Computed values

At the DFT-HSE06 level, Sn on Y's site in cubic Y2O3 (Ia-3) (charge 0, spin 1/2, on the Y site with 6 O at a mean 2.28 Å, about S6 symmetry, nucleus: Y with 6 O at 2.25 to 2.33 Å, 3.51 Å from the atom with the most spin, mean of 6 alike) (remark: this charge is never the stable one; the isotropic part lacks core polarization) shows a principal ⁸⁹Y hyperfine value (smallest in size) of -2.51 MHz, a principal ⁸⁹Y hyperfine value (middle in size) of -2.64 MHz and a principal ⁸⁹Y hyperfine value (largest in size) of -2.90 MHz.

According to DFT-HSE06, Y on Hf's site next to a vacancy of O in HfZrO4 (Pc) (polar orthorhombic phase, Hf and Zr in alternate (001) planes, charge 0, spin 1/2, on the O site with 2 Hf and 1 Zr at a mean 2.11 Å, about C1 symmetry, nucleus: Y with 7 O at 2.21 to 3.02 Å, part of the defect, 3.8 Å from the atom with the most spin) (remark: the isotropic part lacks core polarization) has a principal ⁸⁹Y hyperfine value (smallest in size) of -61.3 MHz, a principal ⁸⁹Y hyperfine value (middle in size) of -61.8 MHz and a principal ⁸⁹Y hyperfine value (largest in size) of -79.2 MHz.